Computed values

Formula & Symmetry & Case & Functional & Static dielectric constant & experiment \\
\hline
SiS2 & P3_221 & at 4.5 GPa & DFT-PBEsol & 10.1 & - \\
Al4In2P5As & P3m1 & on the lattice of Ga2Al4P5As & DFT-r2SCAN & 10.0 & - \\
SiO2 & I-42d & +1% uniaxial strain along [110] & DFT-PBEsol & 3.9 & unstrained SiO2 (amorphous, fused quartz): static permittivity = 3.9 (at 1 MHz) \\
ZnCd2MgSe4 & Pm & at 0.5 GPa & DFT-r2SCAN & 8.8 & - \\